DFT results

We ran r2SCAN+rVV10 with HSE06 band edges on trigonal Cs2PtC2(11-20) covered by orthorhombic Mo2C(010) (remark: this method failed a lab check: a barrier's change between two metals on one substrate) and found that its n-type Schottky barrier is 0.759 eV and its p-type Schottky barrier is 0.755 eV.

When Pnma SrHfO3(001) on Fd-3m CoAl2O4(110), fit 2 is calculated with r2SCAN+rVV10 with HSE06 band edges, the ΔEv (film relative to the substrate) is -1.44 eV and the ΔEc (film relative to the substrate) is -0.785 eV.

When Ru(0001) deposited on ilmenite-structured MgTiO3(0001) is calculated with r2SCAN+rVV10 (remark: this method failed a lab check: a work of adhesion's change between two substrates), the separation work is 1.03 J/m^2, the work of adhesion (capped at twice the metal surface energy) is 1.03 J/m^2 and the equilibrium contact angle is 133 degrees.

We ran r2SCAN+rVV10 with HSE06 band edges on Pnma GdScO3(001) on Pnma SrSnO3(001) (remark: 4f levels left out) and found that its ΔEv (film relative to the substrate) is 0.596 eV and its ΔEc (film relative to the substrate) is 3.31 eV.

When tetragonal Ba4As2O(001) on cubic InP(100) is calculated with r2SCAN+rVV10, the ideal work of separation (W_sep) is 1.09 J/m^2, the minimum interfacial distance is 2.58 angstrom and the interface dipole potential step ΔV is -1.28 eV.

When rhombohedral RbSmSe2(10-14) on hexagonal BeO(11-20) is calculated with r2SCAN+rVV10, the ideal work of separation (W_sep) is 0.409 J/m^2, the minimum interfacial distance is 2.51 angstrom and the interface dipole potential step ΔV is -0.280 eV.

We ran r2SCAN+rVV10 with HSE06 band edges on rhombohedral GeSb2Te4(0001)/hexagonal WS2(0001), lattice match 2 and found that its ΔEv (film relative to the substrate) is 0.712 eV and its ΔEc (film relative to the substrate) is -0.565 eV.

We ran r2SCAN on an Ir contact on BAs(001) and found that its interfacial energy σ is 1.33 J/m^2.

We ran r2SCAN with HSE06 band edges on ZrGe2 on SiGe(110) and found that its n-type Schottky barrier is 0.703 eV and its p-type Schottky barrier is 0.331 eV.

When the PtS2/WSe2 vdW heterojunction is calculated with r2SCAN+rVV10, the adhesion energy is 16.0 meV Å⁻², the interface spacing is 3.45 angstrom and the potential step due to the interface dipole is 0.0727 eV.

We ran r2SCAN+rVV10 with HSE06 band edges on scheelite-type ZrGeO4(001) covered by B2 YAg(100) (remark: this method failed a lab check: a barrier's change between two metals on one substrate) and found that its n-type Schottky barrier is 0.842 eV and its p-type Schottky barrier is 4.98 eV.

When trigonal MgCl2(0001) on orthorhombic SrSi6N8(110) is calculated with r2SCAN+rVV10, the minimum interfacial distance is 3.19 angstrom.

We ran r2SCAN+rVV10 with HSE06 band edges on cubic GaAs(111)A/orthorhombic RuGa2(001), lattice match 2 and found that its ΔEv (film relative to the substrate) is -0.450 eV and its ΔEc (film relative to the substrate) is 0.266 eV.

We ran r2SCAN+rVV10 with HSE06 band edges on cubic SiGe(110)/cubic PbTe(110), lattice match 2 and found that its ΔEv (film relative to the substrate) is 0.413 eV and its ΔEc (film relative to the substrate) is 1.04 eV.

When the Sn0.125Si0.875–Ge0.8125Si0.1875 heterointerface on a (001) Si0.25Ge0.75 substrate is calculated with HSE06 + spin-orbit coupling, the calculated band gap Eg of the second layer is 0.932 eV.

When Cmcm VB(111) on I4/mmm Ba4As2O(001) is calculated with r2SCAN+rVV10 with HSE06 band edges (remark: this method failed a lab check: a barrier's change between two metals on one substrate), the n-type Schottky barrier is -0.0703 eV and the p-type Schottky barrier is 1.20 eV.